Calculated properties

## CuInBr4 [C2/m]
PBEsol+D3(BJ) results
remark: doubtful
electron band mass: 0.33 m_0

## Zn2Cd3S3Se2 [R3m]
SOGGA results
electron band mass: 0.09 m_0

## monoclinic Cu2SiS3 [Cc], under +1.8% shear between [100] and [010]
hybrid DFT (HSE06) results
electron band mass: 0.28 m_0

## Pb2Zn2S3Te [R3m], fixed Pb2Cd2S3Te cell
DFT (PBEsol) results
electron band mass: 0.73 m_0